Computed values

We ran PBEsol on SrCaAl2Si2O8F2 in No. 5 (biaxial ε∥ = -0.75%, (010) plane) and found that its lowest optical phonon at the zone centre (negative if imaginary) is 66.80 cm⁻¹, its mean electronic relative permittivity is 2.984 and its long-wavelength refractive index (mean over directions) is 1.727.